## tetragonal Ca2Cu4AlSi3 (P-4m2, tetragonal)
r2SCAN meta-GGA results
resistivity times mean free path along worst axis: 13.5 ×10⁻¹⁶ Ω m²

## Sc5Sn3 (I4/mcm)
r2SCAN meta-GGA results
resistivity times mean free path along worst axis: 88.0 ×10⁻¹⁶ Ω m²
spin polarisation of current: -17 %

## orthorhombic Hf2Rh5Sb (Pbam, orthorhombic)
r2SCAN meta-GGA results
resistivity times mean free path along worst axis: 285 ×10⁻¹⁶ Ω m²

## tetragonal Ca2PtGa12 (P4/mmm, tetragonal)
r2SCAN meta-GGA results
resistivity times mean free path along worst axis: 68.6 ×10⁻¹⁶ Ω m²